Computed values

1. ordered Sn₀.₂₅Ge₀.₁₂₅Si₀.₆₂₅ [Pm], neutral Si interstitial (Siᵢ), 32-atom supercell, referenced to the pure elements: DFT (PBE) (remark: doubtful: it includes the strain energy of another functional's geometry) E_form 2.88 eV
2. PbSb2O6-type SrSb₂O₆, neutral vacancy on the Sb sublattice (V(Sb)), 27-atom supercell, referenced to the pure elements: MACE-MPA-0 (machine-learned potential) E_form 13.43 eV
3. Ba₂YInTe₅ [P2₁], neutral antisite Te on the In sublattice (Te(In)), 36-atom supercell, referenced to the pure elements: DFT (PBE) E_form 2.03 eV
4. VMoCo2Si2 [P-4m2], neutral V-on-Mo antisite, 24-atom cell, from the pure elements: DFT (PBE) E_form -1.08 eV
5. alpha-CsCl [Pm-3m], neutral vacancy on the Cs sublattice (V(Cs)), chlorine-rich, 32 atoms/cell: DFT (PBE) (remark: doubtful: it includes the strain energy of another functional's geometry) E_form 0.52 eV
6. HfZrO4 [P-4m2], neutral O vacancy (next to 2 Hf), 24-atom cell, from the pure elements: AM05 (remark: doubtful: it includes the strain energy of another functional's geometry) E_form 6.36 eV
7. Mo₃WS₅Se₃ [P3m1], neutral antisite W on the Mo sublattice (W(Mo)) (site 3 of 3), 36-atom supercell, referenced to the pure elements: PET-OMat-S+D3(BJ) (machine-learned potential) E_form 0.30 eV
8. Ge7Si [Amm2], neutral H interstitial, 32-atom cell, Ge-rich: DFT (PBEsol) E_form 1.36 eV
9. stishovite (SiO2) [P42/mnm], neutral O vacancy, 24-atom cell, Si-rich: DFT (PBEsol) E_form 2.31 eV
10. Pb5SnS4Se2 [P-1], neutral Sn-on-Se antisite, 24-atom cell, from the pure elements: DFT (PBE) E_form 2.55 eV
11. Ga₄TeSe₂S [P3m1], neutral vacancy on the S sublattice (V(S)) (site 1 of 2), 48-atom supercell, referenced to the pure elements: optB88-vdW (remark: doubtful: it includes the strain energy of another functional's geometry) E_form 3.33 eV
12. ordered Ge₁.₅Si₁.₅N₄ [Pm], neutral vacancy on the N sublattice (V(N)) (site 6 of 8), 28-atom supercell, referenced to the pure elements: DFT (PBE) (remark: doubtful) E_form 3.16 eV
13. In₃Ga₂Al₃N₈ [P3m1], neutral vacancy on the N sublattice (V(N)) (next to 1 Ga and 3 In), 48-atom supercell, referenced to the pure elements: DFT (PBE) E_form 1.19 eV
14. rock salt MgO, neutral vacancy on the Mg sublattice (V(Mg)), oxygen-rich, 54 atoms/cell: DFT-LDA E_form 2.74 eV
15. NbRu₂Al [P4/mmm], neutral vacancy on the Ru sublattice (V(Ru)), 32-atom supercell, referenced to the pure elements: MACE-MPA-0 (machine-learned potential) E_form 2.21 eV
16. TiSi₃O₈ [Cmmm], neutral antisite Ti on the Si sublattice (Ti(Si)) (site 2 of 2), 24-atom supercell, referenced to the pure elements: DFT (PBEsol) E_form -0.54 eV